zinc-blende GaN, ε<sub>biax</sub> = +2.4% in the (110) plane, all other strains zero
functional: PBEsol+D3(BJ)
softest optical mode frequency at q = 0 (negative if unstable): 502.0 cm^-1
orientationally averaged electronic relative permittivity ε<sub>r</sub>,∞: 6.228
n<sub>avg</sub> (long-wavelength limit, mean over directions): 2.496
measured: unstrained GaN (zinc blende, F-43m): electronic permittivity 5.35 (single crystal, 300 K); unstrained GaN (zincblende, F-43m): refractive index 2.5 (at 413 nm)

InAl<sub>6</sub>Sb<sub>3</sub>As<sub>4</sub> in C2/m, at p = 2 GPa
functional: r2SCAN meta-GGA
average DOS within approximately ±0.4 eV of the Fermi level: 0.324 states/eV per atom

Fe6PbSi in P4/mmm
functional: SOGGA11
magnetic moment per atom: 1.50 μB/atom

Si<sub>2</sub>GeSn in Fmm2, at p = 3 GPa
functional: ωB97X
calculated bandgap: 4.36 eV

Sc2AsSe in P63/mmc
functional: rev-vdW-DF2
average DOS within approximately ±0.2 eV of the Fermi level: 0.509 states/eV per atom

GaAl5N6 in P3m1
functional: DFT (PBEsol)
softest optical mode frequency at q = 0 (negative if unstable): 96.71 cm^-1
average κ<sub>L</sub> at 300 K: 130.6 W/m·K
lattice thermal conductivity perpendicular to the c axis at 300 K: 166.4 W/m·K
κ<sub>l</sub>,avg (300 K, no isotope scattering): 134.5 W/m·K

Zr5Nb in C2/m
functional: r2SCAN meta-GGA
mean distance d<sub>avg</sub> of the 8 nearest atoms from the Nb site: 2.929 Å

SrLuO4 in Cm
functional: r2SCAN meta-GGA
volume: 14.2 Å3/atom

Zr2Zn2GaGe in P-6m2
functional: HSE06 hybrid DFT
bulk modulus B<sub>0</sub>: 120 GPa

Li<sub>2</sub>Ba<sub>2</sub>ZrSe<sub>5</sub> in C2/m
functional: BEEF-vdW
volume: 27.1 Å3/atom

SrCuSn in P63/mmc
functional: DFT (PBEsol)
bulk modulus B<sub>0</sub>: 47 GPa

YTi<sub>2</sub>N<sub>3</sub> in P-3m1, keeping the YZr<sub>2</sub>N<sub>3</sub> lattice
functional: r2SCAN meta-GGA
average DOS within approximately ±0.2 eV of the Fermi level: 0.402 states/eV per atom
unscreened plasma energy averaged over polarisation directions: 3.950 eV
free-carrier plasma energy in the ab plane: 4.448 eV
Drude plasma frequency for light polarized along c: 2.689 eV
direction-averaged resistivity scaling figure of merit (ρ<sub>0λ</sub>): 15.21 10⁻¹⁶ Ω m²
resistivity–mean free path product in the basal plane: 12.04 10⁻¹⁶ Ω m²

SrSnF<sub>6</sub> in Fm-3m
functional: HSE06 hybrid DFT
calculated bandgap: 8.10 eV

PbGe<sub>3</sub>C<sub>2</sub> in P3m1, at p = 5 GPa
functional: r2SCAN meta-GGA
remark: without LO-TO splitting
top zone-centre optical mode: 695 cm^-1

TaPtCuZn in F-43m
functional: DFT (PBEsol)
second-order elastic constant C<sub>44</sub>: 87.68 GPa
direction-averaged resistivity scaling figure of merit (ρ<sub>0λ</sub>): 35.62 10⁻¹⁶ Ω m²
ν<sub>H</sub>: 0.438

Ti<sub>3</sub>Rh in Pm-3n
functional: r2SCAN meta-GGA
calculated bandgap: 0.00 eV

Hf<sub>2</sub>NbGa in P4/mmm
functional: PET-OMAD-S (machine-learned potential)
enthalpy of formation: -0.27 eV atom⁻¹

FePt<sub>2</sub>Hg in P4/mmm, keeping the FePt<sub>2</sub>Zn lattice
functional: HISS
magnetic moment per atom: 1.03 μB/atom

Nb<sub>3</sub>Au<sub>2</sub> in I4/mmm, biaxially strained by -2.4% in the (001) plane
functional: r2SCAN meta-GGA
softest optical mode frequency at q = 0 (negative if unstable): 91.33 cm^-1

MnRe<sub>3</sub>Ga<sub>4</sub>Si<sub>4</sub> in I4mm
functional: PET-OMat-S (machine-learned potential)
G<sub>VRH</sub>: 127.8 GPa
Young's modulus (Voigt–Reuss–Hill average): 309.7 GPa
maximum zone-centre phonon frequency ω<sub>max</sub> of the modelled cell: 427.6 cm^-1
enthalpy of mixing ΔH<sub>mix</sub> from the P4/nmm end members ReGaSi and MnGaSi: 16.02 meV per atom
ν<sub>H</sub>: 0.212
isotropic aggregate V<sub>P</sub>: 5.859 km/s

Mo<sub>3</sub>TeS<sub>8</sub> in R-3m
functional: rVV10
volume: 20.9 Å3/atom

AuAsTe4 in C2/m, +0.75% uniaxial strain along [100]
functional: optB86b-vdW
calculated bandgap: 0.00 eV

tetragonal PbTiO<sub>3</sub>
functional: HSE06 hybrid DFT
calculated direct band gap: 3.962 eV

MoPd<sub>8</sub> in I4/mmm
functional: PET-OMat-S (machine-learned potential)
remark: without LO-TO splitting
top zone-centre optical mode: 204 cm^-1

RuZn<sub>2</sub> in P4/mmm
functional: DFT-LDA
softest optical mode frequency at q = 0 (negative if unstable): 69.90 cm^-1

NbRuGe in P-6m2
functional: r2SCAN meta-GGA
enthalpy of formation: -0.42 eV atom⁻¹

CdBeZn<sub>2</sub>O<sub>4</sub> in I-42m
functional: MS0
hole conductivity effective mass (directional harmonic mean): 0.747 m_0

CsMgInBr<sub>2</sub>Cl<sub>4</sub> in C2
functional: DFT (PBEsol)
G<sub>VRH</sub>: 5.87 GPa
Young's modulus (Voigt–Reuss–Hill average): 15.67 GPa
ν<sub>H</sub>: 0.336
isotropic aggregate V<sub>P</sub>: 2.727 km/s
transverse acoustic velocity v<sub>T</sub> in polycrystalline form: 1.357 km/s

Hf3Co6Al2In in Immm
functional: HSEsol
average DOS within approximately ±0.4 eV of the Fermi level: 0.501 states/eV per atom
spin polarization around the Fermi energy: -25.17 %
largest local spin magnetic moment μ<sub>spin</sub>: 1.720 Bohr magnetons

AlBPSb in P3m1, biaxially strained by +2% in the (0001) plane
functional: r2SCAN meta-GGA
volume: 20.2 Å3/atom

Rb<sub>2</sub>AgAlCl<sub>6</sub> in Fm-3m
functional: DFT-LDA
remark: doubtful: it includes the strain energy of another functional's geometry
enthalpy of formation: -1.69 eV atom⁻¹

BaMgS<sub>2</sub>O<sub>8</sub> in R-3
functional: SCAN+rVV10
calculated bandgap: 7.07 eV